With r2SCAN meta-GGA, we obtain for a (100)-oriented LaRh2P2 surface [P4/nmm, No. 129] (6.2 Å slab) a ⟨dNN⟩ of 2.467 Å, a film thickness measured between the outermost atomic centers of 4.563 Å and a shortest interatomic contact of 2.278 Å. With r2SCAN meta-GGA, we obtain for the (11-20) surface of NiAgCu3 [R3m] (6.5 Å film) a ⟨dNN⟩ of 2.448 Å, a film thickness measured between the outermost atomic centers of 5.847 Å and a shortest interatomic contact of 2.319 Å. With DFT (PBEsol), we obtain for a (010)-oriented film of NbW (slab thickness ca. 11 Å, Miller indices {100} in the underlying cubic lattice, Ta substitution at the outermost W positions) a ⟨dNN⟩ of 2.694 Å, a thickness d from the bottommost to the topmost atom of 9.553 Å and a minimum distance d_min from a substitution site to any atom in the rest of the slab of 2.647 Å. Calculations on a (10-10)-oriented Zr6CO2 surface [P-31m, No. 162] (4.9 Å slab) with r2SCAN meta-GGA yield a ⟨dNN⟩ of 2.172 Å, a film thickness measured between the outermost atomic centers of 3.058 Å and a shortest interatomic contact of 2.135 Å. With r2SCAN+D3(BJ), we obtain for a sheet of NbPtS2Se2 [Pm] (3 layers) a ⟨dNN⟩ of 2.456 Å, a thickness d from the bottommost to the topmost atom of 15.27 Å and an average layer spacing d_avg of 5.955 Å. With DFT (PBEsol), we obtain for Ba4Au2S4BrCl [P2/m, No. 10] a ⟨dNN⟩ of 2.739 Å, an a-axis lattice constant of 9.165 Å, a lattice parameter b of 5.223 Å, a c-axis length of 9.327 Å and a cell angle beta (conventional cell) of 118.9 deg. Calculations on the (111) surface of ceria (CeO2) [Fm-3m] (6.2 Å film) with HSE06 hybrid DFT yield a ⟨dNN⟩ of 2.279 Å, a film thickness measured between the outermost atomic centers of 4.560 Å and a shortest interatomic contact of 2.255 Å. Calculations on a (111)-oriented film of CoPt3 (~11 Å thick, outermost Co replaced by Ti) with DFT (PBEsol) yield a ⟨dNN⟩ of 2.681 Å, a thickness d from the bottommost to the topmost atom of 8.912 Å and a minimum distance d_min from a substitution site to any atom in the rest of the slab of 2.690 Å. With HSE06 hybrid DFT, we obtain for a (11-20)-oriented CdHgO2 surface [R-3m, No. 166] (3.5 Å slab) a ⟨dNN⟩ of 2.022 Å, a film thickness measured between the outermost atomic centers of 1.967 Å and a shortest interatomic contact of 1.975 Å. Calculations on a (001)-oriented spinel MnO2 surface (4.0 Å slab) with HSE06 hybrid DFT (remark: not the ground state) yield a ⟨dNN⟩ of 1.784 Å, a film thickness measured between the outermost atomic centers of 2.192 Å and a shortest interatomic contact of 1.777 Å. With DFT (PBEsol), we obtain for the (11-20) surface of Ca2Au2AsSb [P3m1] (9.0 Å film) a ⟨dNN⟩ of 2.685 Å, a film thickness measured between the outermost atomic centers of 7.623 Å and a shortest interatomic contact of 2.451 Å. Calculations on the (100) surface of NbCu2 [I4/mmm] (5.4 Å film) with r2SCAN meta-GGA yield a ⟨dNN⟩ of 2.482 Å, a film thickness measured between the outermost atomic centers of 3.933 Å and a shortest interatomic contact of 2.420 Å. Calculations on a (001)-oriented film of WCr2 (~13 Å thick, outermost Cr replaced by V) with DFT (PBEsol) yield a ⟨dNN⟩ of 2.542 Å, a thickness d from the bottommost to the topmost atom of 11.86 Å and a minimum distance d_min from a substitution site to any atom in the rest of the slab of 2.576 Å. Calculations on the (11-20) surface of BiGaO3 [R-3] (10.3 Å film) with r2SCAN meta-GGA yield a ⟨dNN⟩ of 1.976 Å, a film thickness measured between the outermost atomic centers of 9.509 Å and a shortest interatomic contact of 1.828 Å. Calculations on a (010)-oriented MgCdS2 surface [Cm, No. 8] (8.1 Å slab) with HSE06 hybrid DFT yield a ⟨dNN⟩ of 2.420 Å, a film thickness measured between the outermost atomic centers of 6.484 Å and a shortest interatomic contact of 2.364 Å. Calculations on a (100)-oriented Pt4Cu3Sn surface [I4/mmm, No. 139] (6.0 Å slab) with r2SCAN meta-GGA yield a ⟨dNN⟩ of 2.618 Å, a film thickness measured between the outermost atomic centers of 4.458 Å and a shortest interatomic contact of 2.572 Å. With HSE06 hybrid DFT, we obtain for a (10-11)-oriented ilmenite-type NaMnCl3 surface (21.6 Å slab) a ⟨dNN⟩ of 2.541 Å, a film thickness measured between the outermost atomic centers of 21.42 Å and a shortest interatomic contact of 2.352 Å. With r2SCAN meta-GGA, we obtain for a (001)-oriented Ti2As surface [Pnma, No. 62] (16.3 Å slab) a ⟨dNN⟩ of 2.565 Å, a film thickness measured between the outermost atomic centers of 14.56 Å and a shortest interatomic contact of 2.525 Å. With DFT (PBEsol), we obtain for a (11-20)-oriented PdNi6 surface [R-3m, No. 166] (6.3 Å slab) a ⟨dNN⟩ of 2.374 Å, a film thickness measured between the outermost atomic centers of 5.539 Å and a shortest interatomic contact of 2.324 Å. With r2SCAN meta-GGA, we obtain for a (110)-oriented Cs2TlRuF6 surface [Fm-3m, No. 225] (6.5 Å slab) a ⟨dNN⟩ of 2.237 Å, a film thickness measured between the outermost atomic centers of 5.082 Å and a shortest interatomic contact of 1.942 Å. Calculations on the (100) surface of V2Pd [P4/nmm] (5.9 Å film) with r2SCAN meta-GGA (remark: doubtful) yield a ⟨dNN⟩ of 2.529 Å, a film thickness measured between the outermost atomic centers of 4.510 Å and a shortest interatomic contact of 2.488 Å. With HSE06 hybrid DFT, we obtain for a (001)-oriented scheelite LiYF4 surface (10.7 Å slab) a ⟨dNN⟩ of 1.962 Å, a film thickness measured between the outermost atomic centers of 9.889 Å and a shortest interatomic contact of 1.892 Å. With r2SCAN meta-GGA, we obtain for a (110)-oriented Y5Ir4In surface [P4/mmm, No. 123] (4.7 Å slab) a ⟨dNN⟩ of 2.778 Å, a film thickness measured between the outermost atomic centers of 2.568 Å and a shortest interatomic contact of 2.723 Å. Calculations on a free-standing 2D crystal of MgCdI4 [P2/m, No. 10] (thickness 1 layer) with HSE06+D3 yield a ⟨dNN⟩ of 2.942 Å, a thickness d from the bottommost to the topmost atom of 3.402 Å, an a-axis lattice constant of 4.214 Å and a lattice parameter b of 7.314 Å. With r2SCAN meta-GGA, we obtain for a (11-20)-oriented CaMgCu2P2 surface [P-3m1, No. 164] (3.9 Å slab) a ⟨dNN⟩ of 2.456 Å, a film thickness measured between the outermost atomic centers of 2.677 Å and a shortest interatomic contact of 2.330 Å. Calculations on a (100)-oriented Ca2Ag surface [I4/mmm, No. 139] (9.2 Å slab) with r2SCAN meta-GGA yield a ⟨dNN⟩ of 3.128 Å, a film thickness measured between the outermost atomic centers of 7.382 Å and a shortest interatomic contact of 3.089 Å. Calculations on a (001)-oriented Ni2GaP surface [P21/c, No. 14] (7.8 Å slab) with r2SCAN meta-GGA yield a ⟨dNN⟩ of 2.229 Å, a film thickness measured between the outermost atomic centers of 7.207 Å and a shortest interatomic contact of 2.155 Å. Calculations on the (101) surface of La2Au2Al [P4/mbm] (10.8 Å film) with r2SCAN meta-GGA yield a ⟨dNN⟩ of 2.888 Å, a film thickness measured between the outermost atomic centers of 9.636 Å and a shortest interatomic contact of 2.621 Å. Calculations on a free-standing 2D crystal of P2WO8 [P-3m1, No. 164] (thickness 1 layer) with r2SCAN+rVV10 yield a ⟨dNN⟩ of 1.556 Å, a thickness d from the bottommost to the topmost atom of 6.442 Å and an a-axis lattice constant of 5.128 Å. With r2SCAN meta-GGA, we obtain for a (11-20)-oriented CrMo3C2N2 surface [P3m1, No. 156] (7.0 Å slab) (remark: doubtful) a ⟨dNN⟩ of 2.034 Å, a film thickness measured between the outermost atomic centers of 5.654 Å and a shortest interatomic contact of 1.912 Å. With DFT (PBEsol), we obtain for a (11-20)-oriented InAl3N2P2 surface [P3m1, No. 156] (8.8 Å slab) a ⟨dNN⟩ of 2.044 Å, a film thickness measured between the outermost atomic centers of 8.429 Å and a shortest interatomic contact of 1.812 Å. Calculations on a (100)-oriented Ti3Ta surface [Imm2, No. 44] (4.2 Å slab) with r2SCAN meta-GGA yield a ⟨dNN⟩ of 2.664 Å, a film thickness measured between the outermost atomic centers of 2.713 Å and a shortest interatomic contact of 2.453 Å.